DFT results

At the r2SCAN+D3(BJ) level, dry ice (CO2) (at 4 GPa) shows an electron effective mass of 0.78 m0.
At the LAK level, LaYSiN2O2 [P3m1] shows an electron effective mass of 0.51 m0.
According to non-SCC DFTB+LJ (tight binding), C30H12O4 [P-1] (at 4 GPa) (remark: doubtful) has an electron effective mass of 4.38 m0.
At the r2SCAN level, K5AgO2Se [P4/mmm] (-2% uniaxial strain along [001]) shows an electron effective mass of 1.11 m0.